{"formula": "rhombohedral ZrTi₃V₆Ir₂", "sg": "R3m", "xc": "r²SCAN", "density [g/cm³]": 8.378, "mean distance to the nearest neighbour [Å]": 2.659, "lattice constant a [Å]": 5.034, "lattice constant c [Å]": 25.06, "mean distance from Zr to its 16 nearest neighbours [Å]": 3.017, "mean distance from Ti to its 16 nearest neighbours [Å]": 2.995}
{"formula": "monoclinic Li₃PS₃O", "sg": "Cm", "xc": "PBEsol", "density [g/cm³]": 2.036, "mean distance to the nearest neighbour [Å]": 1.901, "lattice constant a [Å]": 7.836, "lattice constant b [Å]": 7.860, "lattice constant c [Å]": 5.794, "β of the conventional cell [°]": 131.4}
{"formula": "tetragonal Ca₂La₂Ir₈As₇P", "sg": "I4mm", "xc": "r²SCAN", "density [g/cm³]": 10.64, "mean distance to the nearest neighbour [Å]": 2.577, "lattice constant a [Å]": 5.701, "lattice constant c [Å]": 23.54, "mean distance from P to its 4 nearest neighbours [Å]": 2.324, "mean distance from As to its 4 nearest neighbours [Å]": 2.470}
{"formula": "orthorhombic Cd₅Se₂STe₂", "sg": "Imm2", "xc": "HSE06", "density [g/cm³]": 5.468, "mean distance to the nearest neighbour [Å]": 2.655, "lattice constant a [Å]": 4.422, "lattice constant b [Å]": 22.21, "lattice constant c [Å]": 6.231, "mean distance from S to its 4 nearest neighbours [Å]": 2.589}
{"formula": "orthorhombic MgYCo₂Cu₂", "sg": "Imm2", "xc": "r²SCAN", "density [g/cm³]": 6.711, "mean distance to the nearest neighbour [Å]": 2.574, "lattice constant a [Å]": 4.807, "lattice constant b [Å]": 5.057, "lattice constant c [Å]": 7.292, "mean distance from Cu to its 6 nearest neighbours [Å]": 2.525}
{"formula": "Hf2Ta3NbW2Si4", "sg": "Pm", "xc": "r²SCAN", "density [g/cm³]": 12.62, "mean distance to the nearest neighbour [Å]": 2.600, "lattice constant a [Å]": 6.179, "lattice constant b [Å]": 5.067, "lattice constant c [Å]": 6.191, "β of the conventional cell [°]": 90.10}
{"formula": "ZrTiVN4", "sg": "Cmc21", "xc": "r²SCAN", "density [g/cm³]": 5.796, "mean distance to the nearest neighbour [Å]": 1.981, "lattice constant a [Å]": 2.949, "lattice constant b [Å]": 9.636, "lattice constant c [Å]": 9.923, "mean distance from Ti to its 6 nearest neighbours [Å]": 2.062}
{"formula": "orthorhombic NiCu₆Ru₂", "sg": "Immm", "xc": "r²SCAN", "density [g/cm³]": 9.868, "mean distance to the nearest neighbour [Å]": 2.451, "lattice constant a [Å]": 3.733, "lattice constant b [Å]": 7.450, "lattice constant c [Å]": 7.770, "mean distance from Cu to its 12 nearest neighbours [Å]": 2.572}
{"formula": "orthorhombic HfZrW₂Ag₂", "sg": "Imma", "xc": "r²SCAN", "density [g/cm³]": 13.07, "mean distance to the nearest neighbour [Å]": 2.822, "lattice constant a [Å]": 4.676, "lattice constant b [Å]": 4.677, "lattice constant c [Å]": 19.82, "mean distance from Hf to its 14 nearest neighbours [Å]": 3.065}
{"formula": "Mn4Co4SiGe3", "sg": "Pm", "xc": "r²SCAN", "density [g/cm³]": 7.615, "mean distance to the nearest neighbour [Å]": 2.377, "lattice constant a [Å]": 5.882, "lattice constant b [Å]": 3.788, "lattice constant c [Å]": 6.865, "β of the conventional cell [°]": 90.22}
{"formula": "rhombohedral SbAs₃P₁₂", "sg": "R3m", "xc": "rev-vdW-DF2", "density [g/cm³]": 3.644, "mean distance to the nearest neighbour [Å]": 2.365, "lattice constant a [Å]": 6.997, "lattice constant c [Å]": 23.16, "mean distance from As to its 3 nearest neighbours [Å]": 2.388, "mean distance from Sb to its 3 nearest neighbours [Å]": 2.547}
{"formula": "Y2Ni3TlGe4", "sg": "P-4m2", "xc": "r²SCAN", "density [g/cm³]": 8.104, "mean distance to the nearest neighbour [Å]": 2.539, "mean distance from Tl to its 8 nearest neighbours [Å]": 2.785}
{"formula": "Zr3GaC", "sg": "Cmcm", "xc": "r²SCAN", "density [g/cm³]": 6.624, "mean distance to the nearest neighbour [Å]": 2.418, "lattice constant a [Å]": 3.420, "lattice constant b [Å]": 11.53, "lattice constant c [Å]": 9.034, "mean distance from Zr to its 2 nearest neighbours [Å]": 2.311}
{"formula": "SnGe3Pb3C3", "sg": "R3m", "xc": "r²SCAN+rVV10", "density [g/cm³]": 8.363, "mean distance to the nearest neighbour [Å]": 2.316, "lattice constant a [Å]": 3.120, "lattice constant c [Å]": 70.26, "mean distance from C to its nearest neighbour [Å]": 1.995, "mean distance from Pb to its nearest neighbour [Å]": 2.327}
{"formula": "tetragonal HfTaFe₂Ga₁₀", "sg": "I4/mmm", "xc": "r²SCAN", "density [g/cm³]": 8.995, "mean distance to the nearest neighbour [Å]": 2.526, "lattice constant a [Å]": 5.742, "lattice constant c [Å]": 13.09, "mean distance from Ta to its 12 nearest neighbours [Å]": 2.840, "mean distance from Hf to its 12 nearest neighbours [Å]": 2.862}
{"formula": "monoclinic Pt₃AgAu", "sg": "Cm", "xc": "PBEsol", "density [g/cm³]": 18.95, "mean distance to the nearest neighbour [Å]": 2.777, "lattice constant a [Å]": 4.818, "lattice constant b [Å]": 8.342, "lattice constant c [Å]": 11.76, "β of the conventional cell [°]": 97.95}
{"formula": "rhombohedral SnSbSe₃", "sg": "R3̄", "xc": "r²SCAN+D3(BJ)", "density [g/cm³]": 5.540, "mean distance to the nearest neighbour [Å]": 2.604, "lattice constant a [Å]": 6.936, "lattice constant c [Å]": 20.61, "mean distance from Sb to its 6 nearest neighbours [Å]": 2.954}
{"formula": "cubic V₁₂Mo₂SiGe", "sg": "Fm3̄", "xc": "r²SCAN", "density [g/cm³]": 6.920, "mean distance to the nearest neighbour [Å]": 2.454, "lattice constant a [Å]": 9.538, "mean distance from Si to its 12 nearest neighbours [Å]": 2.647, "mean distance from Ge to its 12 nearest neighbours [Å]": 2.686}
{"formula": "Au5Cu2Ni2", "sg": "Imm2", "xc": "PBEsol", "density [g/cm³]": 15.81, "mean distance to the nearest neighbour [Å]": 2.638, "lattice constant a [Å]": 3.612, "lattice constant b [Å]": 8.480, "lattice constant c [Å]": 8.428, "mean distance from Cu to its 12 nearest neighbours [Å]": 2.722}
{"formula": "monoclinic CuAgAu₂O₄", "sg": "P2₁/m", "xc": "rev-vdW-DF2", "density [g/cm³]": 9.139, "mean distance to the nearest neighbour [Å]": 1.960, "lattice constant a [Å]": 5.937, "lattice constant b [Å]": 3.098, "lattice constant c [Å]": 12.60, "β of the conventional cell [°]": 99.24}
{"formula": "orthorhombic NbCr₅RuPd", "sg": "Pmm2", "xc": "PBEsol", "density [g/cm³]": 9.015, "mean distance to the nearest neighbour [Å]": 2.338, "lattice constant a [Å]": 4.673, "lattice constant b [Å]": 4.678, "lattice constant c [Å]": 4.722, "mean distance from Cr to its 14 nearest neighbours [Å]": 2.724}
{"formula": "orthorhombic ScTiCo₄Ga₆", "sg": "Amm2", "xc": "r²SCAN", "density [g/cm³]": 7.303, "mean distance to the nearest neighbour [Å]": 2.418, "lattice constant a [Å]": 5.185, "lattice constant b [Å]": 8.430, "lattice constant c [Å]": 7.770, "mean distance from Sc to its 15 nearest neighbours [Å]": 2.965}
{"formula": "monoclinic La₄Cu₈As₅P", "sg": "C2", "xc": "r²SCAN", "density [g/cm³]": 6.972, "mean distance to the nearest neighbour [Å]": 2.540, "lattice constant b [Å]": 20.28, "lattice constant c [Å]": 5.889, "β of the conventional cell [°]": 90.25}
{"formula": "monoclinic Ba₂Ca₇Se₃Te₆", "sg": "Cm", "xc": "HSE06", "density [g/cm³]": 4.391, "mean distance to the nearest neighbour [Å]": 3.086, "lattice constant a [Å]": 7.837, "lattice constant b [Å]": 13.55, "lattice constant c [Å]": 11.10, "β of the conventional cell [°]": 90.31}
{"formula": "orthorhombic Ba₄Cu₄Co₂O₄SeS₃", "sg": "Amm2", "xc": "PBEsol", "density [g/cm³]": 6.446, "mean distance to the nearest neighbour [Å]": 2.300, "lattice constant a [Å]": 5.475, "lattice constant b [Å]": 5.475, "lattice constant c [Å]": 19.95, "mean distance from S to its 4 nearest neighbours [Å]": 2.355}
{"formula": "orthorhombic V₂CuNi₅", "sg": "Cmmm", "xc": "r²SCAN", "density [g/cm³]": 8.638, "mean distance to the nearest neighbour [Å]": 2.496, "lattice constant a [Å]": 4.992, "lattice constant b [Å]": 7.069, "lattice constant c [Å]": 5.000, "mean distance from Ni to its 12 nearest neighbours [Å]": 2.498}
{"formula": "orthorhombic Cd₅ZnS₄Te₂", "sg": "Pmm2", "xc": "HSE06", "density [g/cm³]": 5.090, "mean distance to the nearest neighbour [Å]": 2.551, "lattice constant a [Å]": 4.252, "lattice constant b [Å]": 12.87, "lattice constant c [Å]": 6.026, "mean distance from Te to its 4 nearest neighbours [Å]": 2.754}
{"formula": "monoclinic NaLiMgTe₂", "sg": "Cm", "xc": "HSE06", "density [g/cm³]": 3.647, "mean distance to the nearest neighbour [Å]": 2.851, "mean distance from Mg to its 4 nearest neighbours [Å]": 2.812}
{"formula": "tetragonal CuAuIn₄", "sg": "I422", "xc": "r²SCAN", "density [g/cm³]": 9.529, "mean distance to the nearest neighbour [Å]": 2.842, "mean distance from Au to its 10 nearest neighbours [Å]": 2.865, "mean distance from Cu to its 10 nearest neighbours [Å]": 2.865}
{"formula": "tetragonal Co₃NiPt₄", "sg": "I4/mmm", "xc": "PBEsol", "density [g/cm³]": 16.34, "mean distance to the nearest neighbour [Å]": 2.617, "lattice constant a [Å]": 5.333, "lattice constant c [Å]": 7.258, "mean distance from Co to its 12 nearest neighbours [Å]": 2.634, "mean distance from Ni to its 12 nearest neighbours [Å]": 2.634}
{"formula": "tetragonal Mn₄Ir₂Co₄CuAuAl₄", "sg": "I4̄2m", "xc": "r²SCAN", "density [g/cm³]": 9.603, "mean distance to the nearest neighbour [Å]": 2.540, "lattice constant a [Å]": 5.932, "lattice constant c [Å]": 11.88, "mean distance from Cu to its 8 nearest neighbours [Å]": 2.543, "mean distance from Au to its 8 nearest neighbours [Å]": 2.626}
{"formula": "InGa4P2N2Sb", "sg": "Imm2", "xc": "r²SCAN", "density [g/cm³]": 5.452, "mean distance to the nearest neighbour [Å]": 2.145, "lattice constant a [Å]": 3.479, "lattice constant b [Å]": 19.68, "lattice constant c [Å]": 5.388, "mean distance from P to its 4 nearest neighbours [Å]": 2.332}